Simulation summary

| compound | space group | system | functional | remark | result | experimental value |
|---|---|---|---|---|---|---|
| AuKF<sub>4</sub> | I4/mcm | Se<sub>F</sub> center, substituted fraction x = 1/16 | revPBE | - | cell spin magnetic moment 1 μB; maximum atom-resolved spin moment 0.775 μB | - |
| In4GaAlN6 | P3m1, trigonal | neutral Al self-interstitial, 36-atom supercell | DFT-LDA | - | maximum atomic displacement in the host lattice 0.527 Å | - |
| ordered W<sub>0.5</sub>Mo<sub>0.5</sub>S<sub>2</sub> | Pmmn | sheet, thickness of 2 layers | PBE+D3(BJ) | - | energy of cleavage 0.56 J/m^2 | - |
| ordered Mg<sub>0.2</sub>Cd<sub>0.4</sub>Zn<sub>0.4</sub>Te | Imm2 | (010) slab, 4.5 Å thick | PBE+D3 | - | electron affinity χ 2.90 eV | - |
| CdAg<sub>3</sub> | P6<sub>3</sub>/mmc | (0001) slab, 4.8 Å thick | DFT (PBE) | - | vacuum work function 4.40 eV | - |
| GaBSb<sub>2</sub> | P3m1 | (11-20) slab, 6.0 Å thick | PBE+D3 | - | theoretical band gap 0.00 eV | - |
| In<sub>6</sub>TeS<sub>5</sub> | - | sheet | DFT (PBEsol) | doubtful | electron affinity χ 4.25 eV | - |
| NaI | Fm-3m | - | DFT (PBEsol) | - | theoretical min. direct gap 3.581 eV | band gap = 5.89 eV |